DFT results

| Compound | System | Method | Remark | Result |
|---|---|---|---|---|
| zinc-blende AlP | $\mathrm{As_{i}}$ center | r²SCAN | the spin is unsure; a lower state may be missing | unpaired electrons (charge +1) 0.0; unpaired electrons (charge 0) 1; unpaired electrons (charge -1) 0.0; local moment on the As atom (charge 0, in its PAW sphere) 0.19 μB |
| Ru(0001) surface alloy with 25 at.% Zr in the outermost layer | - | PBEsol | the added element's arrangement is assumed | work function 4.39 eV |
| amorphous InGaZnO4 (cooled at 3 K/ps) | O atom (bonded to 1 In and 3 Zn; 3.48 Å from the defect) at interstitial H (charge +1; as a hydroxyl; nearest metals Zn at 2.4 Å, In at 2.7 Å, Zn at 2.9 Å, Ga at 3.0 Å and Zn at 3.0 Å) | HSE06 on r²SCAN geometries | such values missed their lab check; a learned potential made the glass; includes a lasting rearrangement of the glass | quadrupole coupling C_Q of ¹⁷O -1.77 MHz |
| HfCl$_4$ on the (101) surface of α-cristobalite SiO$_2$ carrying 4.9 NH$_2$ groups per nm² | adsorbed without dissociation, 0.61/nm² | r²SCAN+rVV10 | not checked against measurements; the surface is metastable, as it has a lower form | adsorption energy (negative if bound) -1.72 eV |
| In-Ga-Zn oxide (amorphous, 2:2:1 metal atomic ratio) | O atom (bonded to 2 In and 1 Ga; 3.46 Å from the defect) at interstitial H (charge -1; as H on metal; nearest metals Ga at 1.6 Å, In at 1.9 Å, Ga at 2.7 Å, Zn at 3.1 Å and Ga at 3.2 Å) | LAK on r²SCAN geometries | such values missed their lab check; a learned potential made the glass; usually not the lowest form at this charge | quadrupole coupling C_Q of ¹⁷O 4.51 MHz |
| gas-phase ion-pair formation e⁻ + PH2Et → PH2⁻ + C2H5⁺ + e⁻ | - | PBE0-D3(BJ)//ωB97X-D3(BJ) | not checked against measurements | thermochemical threshold energy at 0 K 9.87 eV |
| amorphous InZnO_x (In/Zn = 2/1) | Zn atom (neighbours O at 1.97, 1.98, 1.98 and 2.01 Å; H at 1.72 Å; nearest metal Zn at 2.80 Å; 1.72 Å from the defect) at interstitial H (charge 0; as H on metal; nearest metals Zn at 1.7 Å, In at 2.3 Å, Zn at 2.4 Å, Zn at 2.6 Å and In at 3.2 Å) | HSE06 on r²SCAN geometries | a learned potential made the glass; the structure isn't a minimum in HSE06; the isotropic part lacks core polarization; this form is never the stable one in HSE06 | isotropic ⁶⁷Zn hyperfine coupling -63.4 MHz; principal ⁶⁷Zn hyperfine value (smallest in size) -42.0 MHz; principal ⁶⁷Zn hyperfine value (middle in size) -68.3 MHz; principal ⁶⁷Zn hyperfine value (largest in size) -79.8 MHz |
| K–Re pair (neutral atoms, isolated) | lowest-energy electronic solution found, vs. two non-interacting atoms | scalar-relativistic r²SCAN | not checked against measurements | interaction energy (0.7 Å apart) 616.8 eV; interaction energy (0.8 Å apart) 370.4 eV; interaction energy (0.9 Å apart) 227.2 eV |
| HCl/AlN(0001) with OH and H$_2$O on the top-layer Al atoms in a 3:1 ratio | coverage 1.00 per nm², reacted: split into Cl (unbound) and H (on O), 1 Cl-H bond opened | rev-vdW-DF2//r²SCAN+rVV10 | not checked against measurements; the slab has an unscreened polarization field; the surface is metastable, as it has a lower form; other products may be lower | reactive adsorption energy from the gas (negative if exothermic) -0.90 eV |
| Ir(111), with a quarter layer of O in fcc hollows (2×2) | C atom (bonded to H, 2 C and Pt; one of 3 alike) of intact adsorbed Pt(MeCp)Me3, coverage 0.98 per nm² | r²SCAN+rVV10 | - | bond length C-H 1.08 Å; shortest bond length C-C 1.39 Å; longest bond length C-C 1.45 Å; bond length C-Pt 2.36 Å; height above the adsorbate-free surface's top heavy atom 2.4 Å |
| initially clean Si(100)-p(2×2) with buckled dimers after adsorption of 5.1 HF molecules per nm² | reaction HF(g) → HF(surface, split or whole), 1.18 nm² surface cell | (RPA+rSE)@PBEsol//r²SCAN+rVV10 | r2SCAN+rVV10 missed its lab check on metals; a rebuilt layer, which a real surface needn't reach | mean reaction energy (from zero up to this coverage) -2.75 eV |
| the reaction Al(N(CH3)2)3Br* → Al(N(CH3)2)2Br* + N(CH3)2* on Al-terminated γ-TiAl(110) | - | harmonic transition-state theory on RPBE//rev-vdW-DF2 | - | log10 of the forward rate constant in s⁻¹ (200 °C) 7.5; log10 of the forward rate constant in s⁻¹ (300 °C) 8.5; log10 of the forward rate constant in s⁻¹ (400 °C) 9.2; log10 of the backward rate constant in s⁻¹ (300 °C, per site at unit coverages) 1.4 |
| Mo(110)-(2×1) with 0.5 ML of O in threefold hollow sites | C atom (in C5HF6O2; bonded to O and 2 C; one of 2 alike) of reacted hexafluoroacetylacetone (enol) (split into C5HF6O2 (on Mo) and H (on O)), areal coverage of 0.89 per square nanometer | r²SCAN+rVV10 | other products may be lower | bond length C-O 1.35 Å; shortest bond length C-C 1.38 Å; longest bond length C-C 1.50 Å; height above the adsorbate-free surface's top heavy atom 1.8 Å |
| HfF$_4$(100) | reaction Hf* + 4 F* + 2 HNMe2(g) → Hf vacancy + HfF2(NMe2)2(g) + 2 HF(g) at a top Hf atom (originally bonded to 6 F), 1.52 nm² surface cell | HSE06-D3(BJ)//r²SCAN+rVV10 | r2SCAN+rVV10 missed its lab check on which materials etch | overall reaction energy per atom removed 5.36 eV |
| aminated m-HfO$_2$(001) (initially 3.8 μ-NH$_2$ nm⁻² and 3.8 μ-OH nm⁻²) at an adsorbed HCl coverage of 5.7 nm⁻² | 1.05 nm² surface cell | r²SCAN+rVV10 | a rebuilt layer, which a real surface needn't reach; the starting surface has a lower form | highest occupied level of the slab's upper half (relative to vacuum) -6.20 eV; lowest unoccupied level of the slab's upper half (relative to vacuum) -2.69 eV |
| SiBr$_3$I on the Mo/Si-terminated (110) surface of tetragonal MoSi$_2$ | - | optB88-vdW//rev-vdW-DF2 | the same calculation in rev-vdW-DF2 missed its lab check on binding energies | harmonic free energy of adsorption at 10 Pa (200 °C) -1.46 eV; harmonic free energy of adsorption at 10 Pa (300 °C) -1.19 eV; harmonic free energy of adsorption at 10 Pa (400 °C) -0.93 eV |